First-principles data

Ta2W2Mo3P7 (space group P3m1), neutral Mo-on-P antisite (site 4 of 7), 56-atom cell / DFT (r2SCAN) / average nearest-neighbor outward relaxation at the defect site: 0.113 angstrom / largest displacement magnitude among host-lattice atoms: 0.255 angstrom
Cd5HgSe4Te2 (space group Cm), Vac_Se[0] defect (site 1 of 4), periodic cell with 36 atoms / hybrid DFT (HSE06) / average nearest-neighbor outward relaxation at the defect site: -0.224 angstrom / largest displacement magnitude among host-lattice atoms: 0.997 angstrom
Sr2CaPd3Sb4 (space group P-4m2), neutral Sb-on-Pd antisite (5-fold site), 30-atom cell / DFT (r2SCAN) / average nearest-neighbor outward relaxation at the defect site: 0.208 angstrom / largest displacement magnitude among host-lattice atoms: 0.422 angstrom
VW3Cr2B4 (space group C2), Va_W[0] defect (site 1 of 2), periodic cell with 30 atoms / DFT (r2SCAN) / average nearest-neighbor outward relaxation at the defect site: -0.053 angstrom / largest displacement magnitude among host-lattice atoms: 0.060 angstrom
NbNi4Al5 (space group P4/mmm), neutral Ni vacancy (site 1 of 2), 40-atom cell / DFT (r2SCAN) / average nearest-neighbor outward relaxation at the defect site: -0.063 angstrom / largest displacement magnitude among host-lattice atoms: 0.069 angstrom
CuTi2O5 (space group C2/c), neutral O vacancy (4-fold site), 32-atom cell / DFT (r2SCAN) / average nearest-neighbor outward relaxation at the defect site: 0.173 angstrom / largest displacement magnitude among host-lattice atoms: 0.357 angstrom
Sc5Pd2As (space group Fmmm), Vac_As[0] defect, periodic cell with 32 atoms / DFT (r2SCAN) / average nearest-neighbor outward relaxation at the defect site: 0.037 angstrom / largest displacement magnitude among host-lattice atoms: 0.060 angstrom
CoZnO2 (space group Pc), Vac_Co[0] defect, periodic cell with 32 atoms / DFT (PBEsol) / average nearest-neighbor outward relaxation at the defect site: 0.214 angstrom / largest displacement magnitude among host-lattice atoms: 0.339 angstrom
Sc2ZrGa9 (space group P4/mmm), Zr_Sc[0] defect, periodic cell with 24 atoms / DFT (r2SCAN) / average nearest-neighbor outward relaxation at the defect site: 0.011 angstrom / largest displacement magnitude among host-lattice atoms: 0.020 angstrom
Y2SnC (space group R-3m), Vac_C[0] defect, periodic cell with 28 atoms / DFT (r2SCAN) / average nearest-neighbor outward relaxation at the defect site: 0.119 angstrom / largest displacement magnitude among host-lattice atoms: 0.121 angstrom
Mo3Rh5 (space group Amm2), Vac_Rh[0] defect (site 3 of 3), periodic cell with 32 atoms / DFT (r2SCAN) / average nearest-neighbor outward relaxation at the defect site: -0.029 angstrom / largest displacement magnitude among host-lattice atoms: 0.085 angstrom
K3NbSeTe3 (space group R3m), Vac_K[0] defect, periodic cell with 32 atoms / DFT (r2SCAN) / average nearest-neighbor outward relaxation at the defect site: 0.003 angstrom / largest displacement magnitude among host-lattice atoms: 0.340 angstrom